Relaxed structures from a DFT study of a vacancy of Ge next to interstitial Li in Ge (Fd-3m)

They can include metastable forms and reference structures, such as a clean host or a free molecule. Learned potentials proposed many of the starting structures, and made any amorphous part.

A periodic cell (Ge215Li, charge -3), relaxed in HSE06:
216
Lattice="-16.9712 0.0001 0 -0.0001 16.9732 0 0 0 -16.9735" pbc="T T T"
Ge -16.256 0.715 -16.282
Ge -10.601 0.705 -16.264
Ge -4.945 0.669 -16.269
Ge -13.428 3.543 -16.265
Ge -7.773 3.533 -16.264
Ge -2.124 3.528 -16.269
Ge -16.266 6.371 -16.264
Ge -10.61 6.362 -16.266
Ge -4.944 6.376 -16.269
Ge -13.438 9.2 -16.264
Ge -7.783 9.19 -16.281
Ge -2.123 9.236 -16.268
Ge -16.303 12.028 -16.269
Ge -10.596 12.028 -16.269
Ge -4.871 12.101 -16.342
Ge -13.444 14.85 -16.269
Ge -7.737 14.85 -16.268
Ge -2.196 14.777 -16.342
Ge -12.019 2.12 -14.852
Ge -6.348 2.107 -14.864
Ge -0.706 2.114 -14.851
Ge -14.851 4.953 -14.852
Ge -9.188 4.951 -14.852
Ge -3.534 4.952 -14.855
Ge -12.021 7.784 -14.852
Ge -6.363 7.79 -14.851
Ge -0.72 7.797 -14.865
Ge -14.864 10.624 -14.864
Ge -9.182 10.61 -14.851
Ge -3.594 10.63 -14.87
Ge -12.02 13.439 -14.855
Ge -6.343 13.379 -14.87
Ge -0.725 13.499 -14.87
Ge -3.474 16.248 -14.87
Ge -14.857 16.268 -14.851
Ge -9.175 16.254 -14.865
Ge -2.123 12.028 -13.476
Ge -4.945 14.85 -13.476
Ge -13.436 0.705 -13.44
Ge -7.771 0.703 -13.442
Ge -2.136 0.715 -13.43
Ge -16.266 3.536 -13.44
Ge -10.603 3.536 -13.438
Ge -4.949 3.533 -13.44
Ge -13.436 6.369 -13.438
Ge -7.773 6.369 -13.44
Ge -2.119 6.371 -13.44
Ge -16.269 9.202 -13.442
Ge -10.603 9.2 -13.44
Ge -4.932 9.189 -13.43
Ge -13.439 12.024 -13.44
Ge -7.783 12.041 -13.43
Ge -16.256 14.837 -13.43
Ge -10.601 14.854 -13.44
Ge -14.851 2.121 -12.024
Ge -9.186 2.119 -12.026
Ge -3.53 2.133 -12.012
Ge -12.02 4.952 -12.024
Ge -6.361 4.951 -12.025
Ge -0.707 4.953 -12.025
Ge -14.853 7.786 -12.026
Ge -9.189 7.784 -12.024
Ge -3.538 7.773 -12.013
Ge -12.021 10.612 -12.025
Ge -6.363 10.61 -12.03
Ge -0.72 10.624 -12.038
Ge -14.839 13.444 -12.012
Ge -9.2 13.435 -12.013
Ge -3.534 13.439 -12.045
Ge -12.019 16.267 -12.025
Ge -6.348 16.254 -12.038
Ge -0.706 16.268 -12.031
Ge -16.266 0.705 -10.609
Ge -10.603 0.707 -10.609
Ge -4.949 0.705 -10.612
Ge -13.435 3.537 -10.608
Ge -7.775 3.536 -10.609
Ge -2.12 3.543 -10.602
Ge -16.264 6.369 -10.609
Ge -10.604 6.368 -10.609
Ge -4.947 6.362 -10.602
Ge -13.436 9.198 -10.609
Ge -7.773 9.2 -10.609
Ge -2.119 9.2 -10.612
Ge -16.266 12.024 -10.612
Ge -10.611 12.025 -10.602
Ge -4.944 12.028 -10.617
Ge -2.124 14.85 -10.617
Ge -13.428 14.853 -10.602
Ge -7.773 14.854 -10.612
Ge -12.02 2.121 -9.193
Ge -6.361 2.12 -9.194
Ge -0.707 2.12 -9.192
Ge -14.85 4.952 -9.193
Ge -9.189 4.952 -9.193
Ge -3.534 4.953 -9.192
Ge -12.02 7.783 -9.193
Ge -6.361 7.784 -9.192
Ge -0.707 7.784 -9.194
Ge -14.851 10.612 -9.194
Ge -9.188 10.612 -9.192
Ge -3.534 10.614 -9.193
Ge -12.019 13.439 -9.192
Ge -6.358 13.439 -9.193
Ge -0.71 13.439 -9.193
Ge -14.851 16.267 -9.192
Ge -9.188 16.267 -9.194
Ge -3.534 16.264 -9.193
Ge -13.436 0.707 -7.776
Ge -7.773 0.705 -7.776
Ge -2.119 0.705 -7.774
Ge -16.264 3.536 -7.776
Ge -10.604 3.537 -7.777
Ge -4.947 3.543 -7.783
Ge -13.435 6.368 -7.777
Ge -7.775 6.369 -7.776
Ge -2.12 6.362 -7.783
Ge -16.266 9.2 -7.776
Ge -10.603 9.197 -7.776
Ge -4.949 9.199 -7.774
Ge -13.429 12.026 -7.783
Ge -7.773 12.024 -7.774
Ge -2.124 12.028 -7.769
Ge -4.944 14.849 -7.769
Ge -16.266 14.854 -7.774
Ge -10.61 14.853 -7.783
Ge -14.853 2.119 -6.359
Ge -9.189 2.121 -6.361
Ge -3.538 2.132 -6.372
Ge -12.02 4.952 -6.362
Ge -6.361 4.953 -6.361
Ge -0.707 4.951 -6.361
Ge -14.85 7.784 -6.361
Ge -9.186 7.786 -6.359
Ge -3.53 7.773 -6.372
Ge -12.019 10.612 -6.361
Ge -0.706 10.61 -6.355
Ge -14.839 13.435 -6.372
Ge -9.2 13.443 -6.372
Ge -12.021 16.267 -6.361
Ge -6.363 16.268 -6.355
Ge -6.349 10.624 -6.348
Ge -3.534 13.439 -6.34
Ge -0.72 16.254 -6.348
Ge -4.932 0.715 -4.955
Ge -2.136 9.19 -4.955
Ge -16.256 12.041 -4.955
Ge -7.783 14.837 -4.955
Ge -16.268 0.703 -4.943
Ge -10.603 0.705 -4.945
Ge -13.436 3.536 -4.947
Ge -7.773 3.536 -4.945
Ge -2.119 3.533 -4.945
Ge -16.266 6.369 -4.945
Ge -10.603 6.369 -4.948
Ge -4.949 6.371 -4.945
Ge -13.436 9.2 -4.945
Ge -7.771 9.202 -4.943
Ge -10.601 12.024 -4.945
Ge -4.945 12.028 -4.909
Ge -2.123 14.85 -4.909
Ge -13.438 14.854 -4.945
Ge -12.021 2.12 -3.533
Ge -6.363 2.115 -3.535
Ge -0.719 2.107 -3.521
Ge -14.851 4.952 -3.533
Ge -9.188 4.953 -3.533
Ge -3.534 4.952 -3.531
Ge -12.019 7.784 -3.533
Ge -6.349 7.797 -3.521
Ge -0.706 7.79 -3.535
Ge -14.857 10.61 -3.535
Ge -9.175 10.624 -3.521
Ge -3.474 10.63 -3.515
Ge -12.02 13.439 -3.531
Ge -0.725 13.379 -3.515
Ge -6.343 13.499 -3.515
Ge -3.594 16.248 -3.515
Ge -14.864 16.254 -3.521
Ge -9.182 16.268 -3.535
Ge -13.438 0.705 -2.121
Ge -7.783 0.715 -2.104
Ge -2.123 0.669 -2.117
Ge -16.266 3.533 -2.121
Ge -10.611 3.543 -2.119
Ge -4.944 3.528 -2.116
Ge -13.429 6.362 -2.119
Ge -7.773 6.371 -2.121
Ge -2.124 6.376 -2.116
Ge -16.256 9.19 -2.104
Ge -10.601 9.2 -2.121
Ge -4.945 9.236 -2.117
Ge -13.444 12.028 -2.116
Ge -7.737 12.028 -2.117
Ge -16.303 14.85 -2.117
Ge -10.596 14.849 -2.116
Ge -2.197 12.102 -2.043
Ge -4.871 14.777 -2.043
Ge -0.725 10.63 -0.766
Ge -6.343 16.248 -0.766
Ge -14.839 2.133 -0.701
Ge -9.2 2.132 -0.71
Ge -3.534 2.1 -0.706
Ge -12.019 4.953 -0.706
Ge -6.358 4.952 -0.706
Ge -0.71 4.952 -0.706
Ge -14.839 7.773 -0.71
Ge -9.2 7.773 -0.701
Ge -3.534 7.805 -0.706
Ge -12.02 10.614 -0.706
Ge -14.872 13.439 -0.706
Ge -9.167 13.439 -0.706
Li -3.534 13.439 -0.706
Ge -12.02 16.264 -0.706
Ge -6.343 10.63 -0.646
Ge -0.725 16.248 -0.646
